DFT results

At the PBEsol at r2SCAN's lattice level, N on P's site next to a vacancy of P in zinc-blende InP (F-43m) (charge -1, C1 symmetry) shows a N–In separation averaged over 4 neighbours of the defect's nitrogen atom (64-site supercell, single-k-point sampling) of 2.240 angstrom.